{"compound": "SiH₃Cl* scission to SiH₂Cl* + H* on Si-terminated RhSi (011) (MnP structure type, axis convention b < a < c) precovered by 10.1 F nm⁻²", "system": "in-plane cell area 1.58 nm²", "method": "harmonic transition-state theory on RPBE//rev-vdW-DF2", "remark": "the layer has a lower arrangement that the search missed; the saddle has no imaginary mode on a rigid slab; the surface itself rearranges; counts from the reactant's rearranged layer; may include a further rebuilding of the surface; any barrier to entering the layer is left out; the saddle is mainly another motion than the bond's breaking", "log10(sr) at 300 °C, with sr the reactive sticking coefficient without blocking by the layer": -9.5}
{"compound": "reaction Ru(cymene)(chd)* → Ru(chd)* + cymene* on Ru(10-15) precovered with 5.9 NH per nm²", "system": "1.69 nm² cell, chd: 1,3-cyclohexadiene, cymene: p-cymene", "method": "harmonic transition-state theory on r²SCAN+rVV10//rev-vdW-DF2", "remark": "the same calculation in rev-vdW-DF2 missed its lab check on clean surfaces' barriers; the barrier may be far too high, as the path may not begin at the reactant's lowest pose; the layer rearranges into a higher form than its reference, and a lower one may exist; the search may have missed a lower arrangement of the layer; may be too fast, as any rise to the separated fragments isn't counted", "log10(sr) at 300 °C, with sr the reactive sticking coefficient without blocking by the layer": 0.0}
{"compound": "reaction Rh(C2H4)2(acac)* → Rh(C2H4)2* + acac* on Rh(211) precovered with 1.7 acac per nm²", "system": "1.78 nm² cell, acac: acetylacetonate", "method": "harmonic transition-state theory on RPBE//rev-vdW-DF2", "remark": "a lower path may have been missed; any barrier to entering the layer is left out; DFT didn't follow the whole path; may be too fast, as any rise to the separated fragments isn't counted", "log10(sr) at 300 °C, with sr the reactive sticking coefficient without blocking by the layer": -24.9}
{"compound": "Si₃H₈* → SiH₃SiH₂SiH₂* + H* step on Si-terminated t-MoSi₂(112) at a C₆H₆ precoverage of 1.8 nm⁻²", "system": "in-plane cell area 1.65 nm²", "method": "harmonic transition-state theory on optB88-vdW//rev-vdW-DF2", "remark": "the same calculation in rev-vdW-DF2 missed its lab check on clean surfaces' barriers; any barrier to entering the layer is left out", "log10(sr) at 300 °C, with sr the reactive sticking coefficient without blocking by the layer": -4.4}
{"compound": "reaction (CH3)2NNH2* → N(CH3)2* + NH2* on Ir(111) precovered with 1.9 hfac per nm²", "system": "1.61 nm² cell, hfac: hexafluoroacetylacetonate", "method": "harmonic transition-state theory on rev-vdW-DF2", "remark": "this method missed its lab check on clean surfaces' barriers; any barrier to entering the layer is left out; may be too fast, as any rise to the separated fragments isn't counted", "log10(sr) at 300 °C, with sr the reactive sticking coefficient without blocking by the layer": 0.0}
{"compound": "the reaction Ti(N(CH3)2)3(Cp)* → Ti(N(CH3)2)2(Cp)* + N(CH3)2* on Si-terminated C54-TiSi2(111) precovered with 17.6 Ti per nm²", "system": "1.82 nm² cell", "method": "harmonic transition-state theory on RPBE//rev-vdW-DF2", "remark": "the surface itself rearranges; may be too fast, as any rise to the separated fragments isn't counted", "log10 γ at 300 °C, γ = reaction probability per gas-surface collision": -4.0}
{"compound": "dissociation of adsorbed CH₃CH₂I into adsorbed C₂H₅ and I on I-precovered Mo(110) (5.3 I atoms per nm²)", "system": "in-plane cell area 1.12 nm²", "method": "harmonic transition-state theory on r²SCAN+rVV10//rev-vdW-DF2", "remark": "the same calculation in rev-vdW-DF2 missed its lab check on clean surfaces' barriers; any barrier to entering the layer is left out", "log10(sr) at 300 °C, with sr the reactive sticking coefficient without blocking by the layer": -1.9}
{"compound": "Co(CO)₃(NO)* → Co(CO)₂(NO)* + CO* on Co/Si-terminated CoSi(100) with 13.7 Si/nm² preadsorbed", "system": "in-plane cell area 1.17 nm²", "method": "harmonic transition-state theory on r²SCAN+rVV10//rev-vdW-DF2", "remark": "the same calculation in rev-vdW-DF2 missed its lab check on clean surfaces' barriers; the slab's lower magnetic state isn't used; may be too fast, as any rise to the separated fragments isn't counted", "log10 γ at 300 °C, γ = reaction probability per gas-surface collision": 0.0}
{"compound": "the reaction Cu(hfac)(vtms)* → Cu(CF3C(O)CC(CF3)O)(vtms)* + H* on Al-terminated θ-CuAl2(001) precovered with 13.7 H per nm²", "system": "1.83 nm² cell, hfac: hexafluoroacetylacetonate, vtms: vinyltrimethylsilane, SiC5H12", "method": "harmonic transition-state theory on RPBE//rev-vdW-DF2", "remark": "the barrier may be far too high, as the path may not begin at the reactant's lowest pose; the surface itself rearranges; the layer rearranges into a higher form than its reference, and a lower one may exist; may include a further rebuilding of the surface; may be too fast, as any rise to the separated fragments isn't counted", "log10(sr) at 300 °C, with sr the reactive sticking coefficient without blocking by the layer": -35.0}
{"compound": "SiI₃OCH(CH₂N(CH₃)₂)(CH₃)* → dmap* + SiI₃* over NiSi(010), Ni/Si termination, axes b < a < c", "system": "dmap: 1-dimethylamino-2-propoxide", "method": "harmonic transition-state theory on rev-vdW-DF2", "remark": "this method missed its lab check on barriers; the path may rise further; it probably has a faster way to split; only an estimate, as no saddle converged", "log10 γ at 300 °C, γ = reaction probability per gas-surface collision": 0.0}
{"compound": "SiH₂Cl₂* → SiHCl₂* + H* on O-precovered, Si-terminated tetragonal WSi₂(112) (12.9 O/nm²)", "system": "in-plane cell area 1.24 nm²", "method": "harmonic transition-state theory on RPBE//rev-vdW-DF2", "remark": "the barrier may be too high, as the path starts above the reactants' lowest state; the surface itself rearranges; the layer rearranges into a higher form than its reference, and a lower one may exist; may include a further rebuilding of the surface", "log10(sr) at 300 °C, with sr the reactive sticking coefficient without blocking by the layer": -25.5}
{"compound": "SiH₃CH₃* → SiH₂CH₃* + H* on the Si-terminated NbSi₂(101̄2) surface with 7.8 CH₃O/nm² preadsorbed", "system": "in-plane cell area 1.53 nm²", "method": "harmonic transition-state theory on rev-vdW-DF2", "remark": "this method missed its lab check on clean surfaces' barriers; the surface itself rearranges; the layer rearranges into a higher form than its reference, and a lower one may exist; the barrier may be far too high, as the top wasn't joined to the reactant; no saddle, as the path falls straight to the products", "log10(sr) at 300 °C, with sr the reactive sticking coefficient without blocking by the layer": -12.4}
{"compound": "reaction AlH3(N(CH3)3)* → AlH2(N(CH3)3)* + H* on Al-terminated γ-TiAl(110) precovered with 7.3 Br per nm²", "system": "in-plane cell area 1.37 nm²", "method": "harmonic transition-state theory on optB88-vdW//rev-vdW-DF2", "remark": "the same calculation in rev-vdW-DF2 missed its lab check on clean surfaces' barriers; the layer has a lower arrangement that the search missed; the surface itself rearranges; counts from the reactant's rearranged layer; the top may be too high, as its layer is in a higher form than the reactant's; may include a further rebuilding of the surface; any barrier to entering the layer is left out; may be too fast, as any rise to the separated fragments isn't counted", "log10(sr) at 300 °C, with sr the reactive sticking coefficient without blocking by the layer": 0.0}
{"compound": "reaction Al(N(CH3)2)3* → Al(N(CH3)2)2* + N(CH3)2* on Al/Sc-terminated Al3Sc(111) precovered with 2.0 acac per nm²", "system": "2.03 nm² cell, acac: acetylacetonate", "method": "harmonic transition-state theory on optB88-vdW//rev-vdW-DF2", "remark": "the same calculation in rev-vdW-DF2 missed its lab check on clean surfaces' barriers; may be too fast, as any rise to the separated fragments isn't counted", "log10(sr) at 300 °C, with sr the reactive sticking coefficient without blocking by the layer": 0.0}
{"compound": "reaction SiH3N(CH3)2* → N(CH3)2* + SiH3* on Ni-terminated δ-Ni2Si(100) (axes b < a < c) precovered with 2.9 PF3 per nm²", "system": "in-plane cell area 1.05 nm²", "method": "harmonic transition-state theory on rev-vdW-DF2", "remark": "this method missed its lab check on clean surfaces' barriers; may be too fast, as any rise to the separated fragments isn't counted", "log10(sr) at 300 °C, with sr the reactive sticking coefficient without blocking by the layer": 0.0}
{"compound": "the reaction SiH2I2* → SiHI2* + H* on Si-terminated CoSi2(111) precovered with 1.8 PF3 per nm²", "system": "1.12 nm² cell", "method": "harmonic transition-state theory on optB88-vdW//rev-vdW-DF2", "remark": "the same calculation in rev-vdW-DF2 missed its lab check on clean surfaces' barriers; any barrier to entering the layer is left out", "log10(sr) at 300 °C, with sr the reactive sticking coefficient without blocking by the layer": -2.3}
{"compound": "the reaction MoO2Br2* → MoOBr2* + O* on Si-terminated Mo3Si(110) precovered with 7.4 Cl per nm²", "system": "1.35 nm² cell", "method": "harmonic transition-state theory on rev-vdW-DF2", "remark": "this method missed its lab check on clean surfaces' barriers; the saddle has no imaginary mode on a rigid slab; the layer rearranges into a higher form than its reference, and a lower one may exist; may be too fast, as any rise to the separated fragments isn't counted", "log10(sr) at 300 °C, with sr the reactive sticking coefficient without blocking by the layer": -0.9}
{"compound": "the reaction RuCl4* → RuCl3* + Cl* on Al-terminated RuAl(100) precovered with 16.7 H per nm²", "system": "1.07 nm² cell", "method": "harmonic transition-state theory on RPBE//rev-vdW-DF2", "remark": "the layer rearranges into a higher form than its reference, and a lower one may exist; any barrier to entering the layer is left out; may be too fast, as any rise to the separated fragments isn't counted", "log10(sr) at 300 °C, with sr the reactive sticking coefficient without blocking by the layer": 0.0}